crystal	space group	system	theory	remark	surface energy per unit area [J m⁻²]
tetragonal Ag9Cu	#83	(101) face, 6.8-Å-thick slab	HSE06 hybrid DFT	doubtful: it includes the strain energy of another functional's geometry	0.95